gaseous GeCl(thf), name: chloro(tetrahydrofuran)germanium / ωB97M-V//ωB97X-D3(BJ) (remark: not checked against measurements) / adiabatic EA (anion relaxes to weakly associated fragments) 0.84 eV